First-principles data

We ran r2SCAN on r2SCAN+rVV10 geometries on a Si atom (in H8NSi3; bonded to 3 H and N; Si-N 1.70 Å) of reacted trisilylamine (split into H8NSi3 (on Si) and H (on Si)) on bare Si(100), with buckled dimers (p(2×2)) (coverage 0.85 per nm²) (remark: other products may be lower) and found that its initial-state Bader charge of Si (no core hole) is 2.70 e, its Bader atomic charge q(Si) in the core-hole final state, hole charge counted is 1.93 e and its increase in the adsorbate's Bader electron population with the core hole (an overestimate of the charge transfer) is 0.37.